aqueous Si–N cleavage of the Si(NH<sub>2</sub>)F<sub>2</sub>-NH<sub>2</sub> cluster model of SiN_x with water as the reactant and H<sub>3</sub>PO<sub>4</sub> as the promoter, plus 3 explicit H2O, etchant conc. 1 M, proceeding associatively by ωB97M-V/C-PCM//B3LYP-D4 (remark: this method missed its lab check) -> Gibbs free energy of the third intermediate (adduct) relative to the separated reactants at 25 °C -72.5 kJ mol⁻¹, free energy ΔG of the fourth reaction intermediate referenced to infinitely separated reactants (adduct, 25 °C) -90.4 kJ mol⁻¹, Gibbs free energy at 25 °C of the fifth transition structure (breaking Si–O bond) referenced to the infinitely separated reactants -27.5 kJ mol⁻¹, G<sub>rel</sub> of the 5th intermediate (adduct, T = 25 °C, referenced to separated reactants) -40.1 kJ mol⁻¹, Gibbs energy of the sixth transition state relative to the separated reactants (Si-O forms and H transfer, 25 °C) -25.0 kJ/mol, ΔG(isolated reactants → adduct IM6) at 25 °C -78.5 kJ mol⁻¹
gas-phase reaction Se(iBu)2 → Se(iBu) + iBu by a collision-limit estimate on r2SCAN-D4//PBE0-D3(BJ) (remark: not checked against measurements) -> maximum possible log10 k∞ at 200 °C, k∞ in s⁻¹ -6.9, maximum possible log10 k∞ at 300 °C, k∞ in s⁻¹ -2.0, maximum possible log10 k∞ at 400 °C, k∞ in s⁻¹ 1.4
Mo(CO)6 adsorbed on Si-terminated tetragonal MoSi2(112) by rev-vdW-DF2 (remark: this method missed its lab check; some starts fell apart, so it may be short-lived) -> surface binding energy of the adsorbate, E<sub>b</sub> (negative if bound) -0.54 eV, ΔE<sub>form</sub> (ref. Mo(s), CH<sub>4</sub>(g), H<sub>2</sub>O(g), H<sub>2</sub>(g)) 10.90 eV
amorphous multicomponent oxide with In, Ga and Zn cations in a mole ratio of 3:2:1, O atom (bonded to 2 Ga and 1 Zn at 1.83 to 2.03 Å), undefected host, quenched structure no. 2 by LAK on r2SCAN geometries (remark: such values missed their lab check; a learned potential made the glass) -> NQCC C_Q for ¹⁷O 4.97 MHz
amorphous InGaO_x (In/Ga = 3/1), O atom (bonded to 2 In and 2 Ga; 3.83 Å from the defect) at interstitial H (charge -1; as H on metal; nearest metals In at 1.8 Å, In at 2.2 Å, In at 2.5 Å, In at 3.0 Å and In at 3.1 Å) by r²SCAN (remark: such values missed their lab check; a learned potential made the glass; usually not the lowest form at this charge; the sign means little, as η is near 1) -> NQCC C_Q for ¹⁷O -3.06 MHz, EFG asymmetry parameter η 0.94
4H-silicon carbide, germanium incorporated on the carbon sublattice (Ge<sub>C</sub>), 4H structure, h site of the C sublattice, 1 × 10^20 charge-neutral defects per cm³ by r2SCAN + T-matrix and Boltzmann transport (remark: this method missed its lab check) -> mean inverse phonon lifetime at 2 THz from the defect mass difference alone 0.38 ns⁻¹, mean inverse phonon lifetime at 3 THz from the defect mass difference alone 2.4 ns⁻¹, mean inverse phonon lifetime at 4 THz from the defect mass difference alone 11 ns⁻¹, mean inverse phonon lifetime at 6 THz from the defect mass difference alone 180 ns⁻¹, mean inverse phonon lifetime at 8 THz from the defect mass difference alone 120 ns⁻¹, mean inverse phonon lifetime at 12 THz from the defect mass difference alone 62 ns⁻¹
perovskite SrHfO3 with 1 N for O and 1 F for O in 8 formula units, lowest arrangement found, stress-free, space group P1 by GGA-PBEsol (remark: not checked against measurements) -> lowest zone-centre optical mode frequency (40-atom cell, LO–TO splitting neglected) 63 cm⁻¹, maximum optical phonon frequency at Γ (40-atom cell, LO–TO splitting neglected) 931 cm⁻¹
LaCl<sub>2</sub>⁻ formation by electron attachment to gas-phase LaCl<sub>3</sub> with loss of a neutral chlorine atom by B2GP-PLYP-D3(BJ)//ωB97X-D3(BJ) (remark: not checked against measurements) -> thermochemical threshold at 0 K 3.97 eV
InGaZnO<sub>4</sub> (IGZO) (P2/m), zinc vacancy defect (Vac<sub>Zn</sub>), ordered cations, spin moment of 1 μB in the -1 charge state and 0 μB in the -2 charge state by r²SCAN (remark: one charge is never the lowest (negative U); this method missed its lab check) -> charge-state transition level (−2/−1) referenced to the VBM 0.51 eV, charge-state transition level (−2/−1) under the CBM 1.28 eV
the reaction O2* → 2 O* on Rh(111) by rev-vdW-DF2 -> breaking O–O bond length in the transition state 1.65 Å, magnitude of the imaginary vibrational wavenumber at the saddle point, slab kept rigid 409 cm⁻¹, Q<sub>ads</sub>^TS (Bader, net) -0.88 e, zero-point energy correction to the forward activation energy -0.03 eV
the reaction Ru(cymene)(chd)(g) + 16 O2(g) → Ru(s) + 16 CO2(g) + 11 H2(g), chd: 1,3-cyclohexadiene, cymene: p-cymene by RPBE//rev-vdW-DF2 (remark: this method missed its lab check, putting depositions too far uphill) -> ΔE<sub>el</sub> for the reaction -61.58 eV, Gibbs free energy of reaction at 200 °C and 1 bar partial pressure of each gas -68.71 eV, Gibbs free energy of reaction at 300 °C and 1 bar partial pressure of each gas -69.86 eV, Gibbs free energy of reaction at 400 °C and 1 bar partial pressure of each gas -71.05 eV
Zn + Ag system (two neutral atoms in free space), lowest-lying state found, central collision (b = 0), energy in the centre-of-mass frame by scalar-relativistic LDA (remark: not checked against measurements) -> r<sub>min</sub>(E = 1000 eV) 0.618 Å, r<sub>min</sub>(E = 3000 eV) 0.4478 Å
OH⁻ attack on a Zr(OH)<sub>2</sub>F-OZr(OH)<sub>3</sub> cluster representing ZrO<sub>2</sub> with Zr–O bond rupture in aqueous medium, 3 more waters included explicitly, 1 mol dm⁻³ etchant, proceeds by hydrolysis by ωB97M-V/C-PCM//B3LYP-D4 (remark: this method missed its lab check; includes the metal's uptake of water; the metal may hold too few waters; forms with a further bridge, which can be much lower, were left out) -> Gibbs free energy of the reactant complex relative to the separated reactants at 25 °C -158.2 kJ mol⁻¹, Gibbs free energy of activation for Zr–O bond cleavage at 25 °C relative to the separated reactants -95.2 kJ mol⁻¹, relative Gibbs energy of the post-reaction complex (25 °C, separated reactants as zero) -148.7 kJ mol⁻¹
gas-phase reaction MoO2H2 → MoO2H + H by a collision-limit estimate on PBE0-D3(BJ) (remark: not checked against measurements) -> maximum possible log10 k∞ at 200 °C, k∞ in s⁻¹ -14.6, maximum possible log10 k∞ at 300 °C, k∞ in s⁻¹ -9.0, maximum possible log10 k∞ at 400 °C, k∞ in s⁻¹ -5.2
H<sub>3</sub>O⁺-assisted cleavage of the Ti–O bond by HF in water for the Ti(OH)<sub>2</sub>F-OTi(OH)<sub>3</sub> cluster model of TiO<sub>2</sub>, explicit solvation by 3 extra waters, 1 molar etchant in preassociated form, bond from metal to entering group formed first by ωB97M-V/C-PCM//B3LYP-D4 (remark: this method missed its lab check; includes the metal's uptake of water; the metal may hold too few waters; forms with a further bridge, which can be much lower, were left out) -> Gibbs free energy of the reactant complex relative to the separated reactants at 25 °C 10.7 kJ mol⁻¹, ΔG(INT1) at 25 °C relative to separated reactants (scissile bond intact, incoming non-water ligand coordinated to the metal) -83.4 kJ mol⁻¹, relative free energy of the second transition structure (H transfer) at 25 °C, with the sum of the isolated reactants set to zero -36.4 kJ mol⁻¹, relative Gibbs energy ΔG of INT2 (bond uncleaved, incoming non-water group bound to the metal, 25 °C, separated reactants as zero) -51.3 kJ mol⁻¹, free energy at 25 °C of the third activated complex (cleavage of the Ti-O bond) with the separated reactants taken as zero -14.6 kJ mol⁻¹, relative Gibbs energy of the post-reaction complex (25 °C, separated reactants as zero) -44.9 kJ mol⁻¹
unmodified α-Al<sub>2</sub>O<sub>3</sub>(0001) surface, etch step *AlCl + HCl(g) → *AlCl-Cl + H (on 1 O) (HCl splitting its H-Cl bond; once the site has reacted with 1 HCl), lateral cell area of 1.37 nm² by transition-state theory on RPBE//r2SCAN+rVV10 (remark: not checked against measurements; a barrierless path may exist) -> log10 of the rate in s⁻¹ at which a free site reacts over the barrier with the gas at 1 Torr, 250 °C -2.0, log10 of the rate in s⁻¹ at which a free site reacts over the barrier with the gas at 1 Torr, 600 °C -0.2, log10 of the first-order rate constant in s⁻¹ for reaction of the adsorbed reactant at 25 °C -2.2, log10 of the first-order rate constant in s⁻¹ for reaction of the adsorbed reactant at 250 °C 4.0, log10 of the first-order rate constant in s⁻¹ for reaction of the adsorbed reactant at 600 °C 7.3
AlN (P63mc), Si on Al's site at the prismatic stacking fault on (11-20), with a shift of 1/2[1-101], charge +1 by HSE06 on r2SCAN geometries (remark: not checked against measurements) -> E<sub>seg</sub> at the site nearest the fault plane, negative for binding 0.085 eV, segregation energy at the lowest-energy site near the fault (negative = bound) -0.172 eV
parallel bilayer of InSe in AbbA AbbA stacking, 1 GPa out-of-plane compression, bottom-to-top site notation, anions capitalized by r2SCAN+rVV10 (remark: not checked against measurements) -> energy (enthalpy) relative to AbbA BccB stacking 149.51 meV per unit cell, interlayer distance between facing atomic planes 3.660 Å
adsorbed SiH<sub>3</sub> on the Ni/Si-terminated (111) surface of NiSi, simulation cell of 1.16 nm² in the surface plane by RPBE//rev-vdW-DF2 (remark: not checked against measurements) -> E<sub>f</sub> per adsorbate at 0.9 nm⁻² (average, referenced to SiH<sub>4</sub>(g) and H<sub>2</sub>(g)) -0.53 eV, E<sub>f</sub> per adsorbate at 2.6 nm⁻² (average, referenced to SiH<sub>4</sub>(g) and H<sub>2</sub>(g)) -0.49 eV, E<sub>f</sub> per adsorbate at 3.5 nm⁻² (average, referenced to SiH<sub>4</sub>(g) and H<sub>2</sub>(g)) -0.37 eV, E<sub>f</sub> per adsorbate at 4.3 nm⁻² (average, referenced to SiH<sub>4</sub>(g) and H<sub>2</sub>(g)) -0.29 eV, E<sub>f</sub> per adsorbate at 5.2 nm⁻² (average, referenced to SiH<sub>4</sub>(g) and H<sub>2</sub>(g)) -0.19 eV, E<sub>f</sub> per adsorbate at 6.0 nm⁻² (average, referenced to SiH<sub>4</sub>(g) and H<sub>2</sub>(g)) -0.03 eV
amorphous SiO2 with 4.1 OH per nm², reaction O-H* + SiH3(NiPr2) → O-SiH2(NiPr2)* + H2 (first ligand exchange), 1.45 nm² cell by HSE06-D3(BJ)//r2SCAN+rVV10 with a CCSD(T) cluster correction (remark: not checked against measurements; one patch of a glass that a learned potential made) -> pre-reaction adsorption energy (negative = energetically favorable) -0.94 eV, net energy change from isolated reactants to isolated products -1.78 eV, energy of the adsorbed products relative to the separated reactants, prior to desorption -1.55 eV
MoP (molybdenum phosphide) (P-6m2), WC-type crystal, [2-1-10] tensile test, cell otherwise free to relax by r²SCAN -> Young's modulus E in the linear elastic regime 302 GPa
N in place of O at the 180° domain wall on (010) in polar orthorhombic (Pca21) Hf0.5Zr0.5O2, with the tetragonal pattern reversed and the polar layers in register, which is locally Pbca, cations ordered in planes that alternate along c, charge -1, defect at (0.25, 0.25, 0.25) of the non-polar parent's cell, 4-fold O site, one defect per 53 Å² of wall by r2SCAN on r2SCAN+rVV10 geometries (remark: not checked against measurements; uncorrected for its images' field, which can attract the wall) -> defect binding energy at the domain wall, where positive values favor binding 0.014 eV, magnitude of ΔE between the domains on either side of the wall 0.005 eV
bare RuAl (110) substrate, surface Al atom (bonded to 6 Ru and 3 Al, and to N of the adsorbate; level with the adsorbate-free surface's top heavy atom) beside adsorbed atomic N, adsorbate coverage of 1.00 per nm² by r2SCAN ΔSCF on r2SCAN+rVV10 geometries (remark: its lab check passed, but had no case like this; its calibration, in a metal, may not carry over) -> BE(Al 2p3/2) relative to the Fermi edge with single-line experimental calibration 72.21 eV
gaseous MoH(CO)3, name: tricarbonylhydridomolybdenum by ωB97M-V//ωB97X-D3(BJ) -> Mo 4d character of the excess-electron orbital in the relaxed anion 29 %, O 2p character of the excess-electron orbital in the relaxed anion 22 %, C 2p character of the excess-electron orbital in the relaxed anion 18 %, H 1s character of the excess-electron orbital in the relaxed anion 15 %, Mo 5s character of the excess-electron orbital in the relaxed anion 12 %, fraction of the relaxed anion's excess-electron orbital outside the occupied free-atom shells 4 %
gas-phase dissociative ionization e⁻ + EtCOMe → CH3C(O)CH2 + CH3⁺ + 2 e⁻, parent molecule: 2-butanone by B2GP-PLYP-D3(BJ)//ωB97X-D3(BJ) (remark: this method's mean absolute error is over its lab check's limit) -> thermochemical threshold at 0 K 13.28 eV
monoclinic hafnia (P2<sub>1</sub>/c), rhodium incorporated on the hafnium sublattice (Rh<sub>Hf</sub>), N↑ − N↓ equivalent to 2 μB at q = +1 and 1 μB at q = 0 by DD-r2SCAN + one-dimensional multiphonon theory with HSE06 coupling (remark: the spin is unsure; the carrier changes its orbital on the way; the host also self-traps holes; from an extrapolated curve; such values missed their lab check badly, and real capture can be far faster) -> hole-capture cross section of the 0 charge state at 300 K, direct multiphonon process 7e-17 cm²
β-silicon nitride, interstitial oxygen (O<sub>i</sub>), charge 0, atom: N with 1 O at 1.52 Å and 3 Si at 1.78 to 1.87 Å, 1.5 Å from the defect by r²SCAN -> ground-state Bader charge of N -1.56 e, change in N Bader charge relative to the perfect crystal 0.75 e
gaseous WO2H(OiPr), name: hydrido(isopropoxo)dioxotungsten by binary-encounter-Bethe (BEB) theory on Hartree-Fock orbitals with an ωB97M-V threshold (remark: not checked against measurements; Hartree-Fock's electronic state may differ from DFT's) -> maximum total electron ionization cross section σ<sub>max</sub> 15.2 Å², electron energy at the peak of the ionisation cross section 88 eV
wurtzite ZnO (P63mc), C on O's site, charge -1, Cs symmetry by r²SCAN -> average C–Zn bond length over 4 bonds to the defect C 1.949 Å, net spin magnetic moment 1 μB
*PH<sub>2</sub> → *PH + *H over Co(0001) by RPBE//rev-vdW-DF2 (remark: the saddle is mainly another motion than the bond's breaking) -> E<sub>a</sub> from the adsorbed reactant 0.08 eV
reaction in which HF in water splits the Si–N bond of Si(OH)-NH at one vertex of a Si<sub>4</sub>(NH)<sub>6</sub> cage mimicking silicon nitride (all other vertices bearing H), 3 additional explicit H₂O, etchant at 1 mol L⁻¹, alternative pathway (associative) rather than the lowest found by r2SCAN-D4/SMD//B3LYP-D4 (remark: this method missed its lab check; ωB97M-V's Si-N barriers are far below those from measured etch rates) -> largest free energy barrier at 25 °C measured from the reactants or any preceding minimum 46.4 kJ mol⁻¹
ferroelectric LiTaO3 (R3c), B on Li's site by DD-RSH-CAM (remark: a charge may not be stable) -> charge-state transition level (+1/+2) referenced to the VBM 5.69 eV, charge-state transition level (+1/+2) under the CBM 0.94 eV, charge-state transition level (0/+1) referenced to the VBM 5.74 eV, charge-state transition level (0/+1) under the CBM 0.88 eV